Calculated properties

Bi(0001) coating on Sc₂Si₂O₇(111) (thortveitite type) by r²SCAN+rVV10 with HSE06 band edges => n-type Schottky barrier height 2.46 eV
monolayer WS2 on Pd(110) by r²SCAN+rVV10 with HSE06 band edges (remark: this method failed a lab check: a barrier's change between two contacts, against spectra) => n-type Schottky barrier height 1.04 eV, p-type Schottky barrier height 1.03 eV
Pm-3m VTc(100) on Cmc21 Al4CO4(010) by r²SCAN+rVV10 with HSE06 band edges (remark: this method failed a lab check: a barrier's change between two metals on one substrate) => n-type Schottky barrier height 1.86 eV, p-type Schottky barrier height 3.34 eV
cubic K(110)/cubic Mg₂Si(111) contact by r²SCAN+rVV10 with HSE06 band edges (remark: this method failed a lab check: a barrier's change between two metals on one substrate) => n-type Schottky barrier height -0.115 eV, p-type Schottky barrier height 0.652 eV
hexagonal LaGa₂(0001)/GaSe(0001) [P6₃/mmc] contact, coincidence cell 2 by r²SCAN+rVV10 with HSE06 band edges (remark: this method failed a lab check: a barrier's change between two metals on one substrate) => n-type Schottky barrier height 0.816 eV, p-type Schottky barrier height 0.977 eV
Fm-3m Ca(111) on P63/mmc InSe(0001) by r²SCAN+rVV10 with HSE06 band edges (remark: this method failed a lab check: a barrier's change between two metals on one substrate) => n-type Schottky barrier height 0.942 eV, p-type Schottky barrier height 0.180 eV
Au(100)/ML arsenene junction by r²SCAN+rVV10 with HSE06 band edges (remark: this method failed a lab check: a barrier's change between two contacts, against spectra) => n-type Schottky barrier height 0.729 eV, p-type Schottky barrier height 1.38 eV
Sn(100)/ML antimonene junction by r²SCAN+rVV10 with HSE06 band edges (remark: this method failed a lab check: a barrier's change between two contacts, against spectra) => n-type Schottky barrier height 0.720 eV, p-type Schottky barrier height 0.750 eV